Computed values

According to DFT-r2SCAN, orthorhombic CdPb2S3 (Immm, no. 71) ((001) in-plane biaxial strain of -1.6%) has a longest S–X distance (X = first-shell neighbor) of 3.062 Å and a lattice strain perpendicular to the (001) planes of 1.305 %. According to DFT-r2SCAN, tetragonal B2AsSb (P-4m2, no. 115) has a lattice parameter a of 3.549 Å, a c-axis length of 5.044 Å, a crystal density of 5.706 g/cm3, an average distance from each atom to its closest neighbor of 2.149 Å, a minimum first-shell coordination distance d_min of B of 2.119 Å and a longest B–X distance (X = first-shell neighbor) of 2.238 Å. According to SevenNet-0 (machine-learned potential), hexagonal InBiO2 (P63/mmc, no. 194) has an atomic volume of 17.5 Å³ per atom. At the vdW-DF-cx level, trigonal Hf2Ta3N4 (P-3m1, no. 164) (at the lattice parameters of Hf2Zr3N4) shows a calculated band gap Eg of 0.00 eV. At the PET-MAD-S 1.6 (machine-learned potential) level, cubic VGe (P213, no. 198) shows a softest optical mode frequency at q = 0 (negative if unstable) of 120.2 cm^-1. At the DFT-r2SCAN level, tetragonal ZrNbCB (P4/mmm, no. 123) shows a DOS within ~0.2 eV of EF of 0.203 states/eV per atom, an average electron speed at the Fermi level of 4.579 10⁵ m/s, a direction-averaged ωp of 3.340 eV, an ab-plane unscreened plasma frequency of 3.386 eV, an intraband plasma energy for polarisation parallel to the c axis of 3.246 eV and a directionally averaged resistivity–mean free path product of 24.74 10⁻¹⁶ Ω m². At the PET-MAD-S 1.6 (machine-learned potential) level, orthorhombic SrAgZn2Sn (Imm2, no. 44) shows a formation energy per atom of -0.31 eV/atom. At the DFT-PBEsol level, rhombohedral Pb4HgSSe4 (R3m, no. 160) shows a CBM effective mass of 0.13 m_e.